Simulation summary

Crystal, Case, Theory, Remark, "Segregation energy at the most stable site, relative to a substitutional site in bulk Ru (negative = favorable segregation) [eV]"
Al at the symmetric [1-100] tilt grain boundary with (11-21) boundary plane in hcp Ru, one solute atom per 0.84 nm², GGA-PBEsol, the same calculation in r2SCAN missed its lab check, -0.60